Simulation summary

Within GGA-PBE, the (11-20) surface of hexagonal WO3 (P6/mmm) (5.0 Å film) is found to have a mean NN distance of 1.822 angstrom, a film thickness measured between the outermost atomic centers of 5.213 angstrom and a minimum distance between any two atoms of 1.742 angstrom.